Simulation summary

At the PBEsol level, a Rh5Ir3(110) slab (space group P4/mmm, No. 123) (9.5 Å thick) (remark: doubtful) shows a DOS near E_F (about ±0.2 eV) of 1.356 states/eV per atom.
According to r2SCAN, a CoTi6S2(10-10) slab (space group P-62m, No. 189) (11.6 Å thick) has a DOS near E_F (about ±0.2 eV) of 0.704 states/eV per atom, a spin polarisation of the electronic states near the Fermi level of 14.32 % and a maximum local spin moment of 0.940 μB.
According to HSE06, a Ni7Fe2(0001) slab (space group P-31m, No. 162) (6.0 Å thick) (remark: doubtful: the cells may be in different spin or electronic states, so their differences needn't come from the stated change) has a DOS near E_F (about ±0.2 eV) of 0.327 states/eV per atom and a spin polarisation of the electronic states near the Fermi level of -19.82 %.
At the LDA level, VZrSe4 (space group P2/m, No. 10) shows a DOS near E_F (about ±0.2 eV) of 0.638 states/eV per atom, a spin polarisation of the electronic states near the Fermi level of 71.34 % and a maximum local spin moment of 1.112 μB.
At the HISS level, half-Heusler MgPdSb (space group F-43m) shows a DOS near E_F (about ±0.2 eV) of 0.343 states/eV per atom and a mean Fermi velocity ⟨v_F⟩ of 9.802 10⁵ m/s.
At the r2SCAN level, eta-Ti3N2 shows a DOS near E_F (about ±0.2 eV) of 0.406 states/eV per atom.
At the HSE06 level, the (110) surface of Fe2CoPd3 (space group P4/mmm) (3.7 Å film) (remark: doubtful: the cells may be in different spin or electronic states, so their differences needn't come from the stated change) shows a DOS near E_F (about ±0.2 eV) of 0.329 states/eV per atom, a spin polarisation of the electronic states near the Fermi level of -34.08 % and a maximum local spin moment of 3.542 μB.
At the LDA level, an AlNi5(010) slab (space group Pmmn, No. 59) (11.1 Å thick) shows a DOS near E_F (about ±0.2 eV) of 1.442 states/eV per atom, a spin polarisation of the electronic states near the Fermi level of -48.66 % and a maximum local spin moment of 0.345 μB.
According to PBEsol, the (100) surface of ScFeSi (space group P4/nmm) (5.8 Å film) has a DOS near E_F (about ±0.2 eV) of 1.148 states/eV per atom.
At the r²SCAN+SOC level, a RuW4Ta5(110) slab (space group P4/mmm, No. 123) (9.0 Å thick) shows a DOS near E_F (about ±0.2 eV) of 0.759 states/eV per atom.
At the WC level, a MoNb(100) slab (space group P4/nmm, No. 129) (4.5 Å thick) shows a DOS near E_F (about ±0.2 eV) of 1.099 states/eV per atom.
According to MS-B86bl, a SnRuMg2(11-20) slab (space group P63/mmc, No. 194) (9.1 Å thick) has a DOS near E_F (about ±0.2 eV) of 0.506 states/eV per atom.
At the BLYP level, a (101) thin film of Au3Zr2Mg (~12 Å thick ({301} of the parent tetragonal lattice), outermost Au replaced by Hg) shows a DOS near E_F (about ±0.2 eV) of 0.819 states/eV per atom.
According to PBEsol, a (111) thin film of Pb3Th (roughly 11 Å in thickness, outermost Pb sites occupied by In) has a DOS near E_F (about ±0.2 eV) of 0.750 states/eV per atom.
At the HSEsol level, ZnMg4Ca2 (space group R-3m, No. 166) shows a DOS near E_F (about ±0.2 eV) of 0.440 states/eV per atom.
At the HSE06 level, a CoRuSc4(100) slab (space group I422, No. 97) (12.5 Å thick) shows a DOS near E_F (about ±0.2 eV) of 0.555 states/eV per atom.